Computed values

| crystal | symmetry | case | functional | distance from the Li atom to its nearest neighbour, As (charge -1) [Å] | displacement of the Li atom from the lattice site (charge -1) [Å] |
|---|---|---|---|---|---|
| Ga7AlAs8 | F-43m | Li on Al's site, an ordered alloy | DFT-HSE06 | 2.40 | 0.08 |